At the ωB97X-D3(BJ) level, gaseous FeCl(CO)⁺ (quintet, cation of: carbonylchloroiron) shows a Hirshfeld charge on the Fe atom of 0.74 e, a Hirshfeld charge on the Cl atom of -0.07 e, a Hirshfeld charge on the carbonyl ligand of 0.33 e, a Hirshfeld spin population on the Fe atom of 3.69, a Hirshfeld spin population on the Cl atom of 0.26 and a Hirshfeld spin population on the carbonyl ligand of 0.05.

At the ωB97X-D3(BJ) level, gaseous FeCpCl(CO)2⁺ (doublet, cation of: dicarbonylchloro(cyclopentadienyl)iron) shows a Hirshfeld charge on the Fe atom of 0.16 e, a Hirshfeld charge on the cyclopentadienyl ligand of 0.54 e, a Hirshfeld charge on the Cl atom of -0.13 e, a Hirshfeld charge on each carbonyl ligand of 0.21 e, a Hirshfeld spin population on the Fe atom of 0.91 and a Hirshfeld spin population on the cyclopentadienyl ligand of -0.05.